DFT results

[r2SCAN on r2SCAN+rVV10 geometries] bare (0001)-oriented ruthenium surface, surface Ru atom (bonded to 9 Ru, and to 2 C of the adsorbate; 0.1 Å above the adsorbate-free surface's top heavy atom) beside intact adsorbed Mo(C6H6)2, coverage 0.99 per nm² (remark: partly dissociated, with a bond stretched by over 18%; at best metastable, as a reacted form is lower): Bader charge of Ru (ground state) = 0.09 e, Bader charge of Ru (with the core hole, counting its charge) = -0.21 e
[r2SCAN] excess Ru atom in non-crystalline TeO2, charge +2, mean over cells' lowest sites (remark: a learned potential made the glass): Bader charge of Ru = 1.54 e, net spin moment = 2 μB